Computed values

Crystal & Functional & Remark & E$_{form}$ of the neutral defect, Mo-rich, Si reference: diamond-structure bulk [eV] & E$_{form}$ of the neutral defect, S-rich, Si reference: diamond-structure bulk [eV] \\
\hline
Si_Mo–V_S complex in free-standing monolayer 2H-MoS$_{2}$ & r2SCAN+rVV10 & a lower bound, as the guest's own compounds aren't counted; not checked against measurements & 3.82 & 2.43 \\